Task: estimate the r²SCAN+rVV10 result for a surface Ru atom (bonded to 9 Ru, and to N of the adsorbate; 0.1 Å above the adsorbate-free surface's top heavy atom; one of 4 alike) beside intact adsorbed Mo(NtBu)2(NMe2)2 on bare Ru(0001) surface (coverage 0.63 per nm²) (remark: partly dissociated, with a bond stretched by over 18%).
Answer: lower end of the Ru–Ru bond-length range 2.57 Å, longest Ru–Ru bond 2.80 Å and Ru–N(ads) bond length 2.21 Å